At the DD-RSH-CAM level, an iron interstitial defect (Fe_i) in tetragonal ZrO2 shows a nearest-neighbour Fe–O distance, charge state +6 of 1.80 Å, a nearest-neighbour Fe–O distance, charge state +5 of 1.90 Å, a nearest-neighbour Fe–O distance, charge state +3 of 1.94 Å, a nearest-neighbour Fe–O distance, charge state +2 of 1.98 Å, a nearest-neighbour Fe–O distance, charge state +1 of 2.10 Å and a nearest-neighbour Fe–O distance, charge state 0 of 2.09 Å.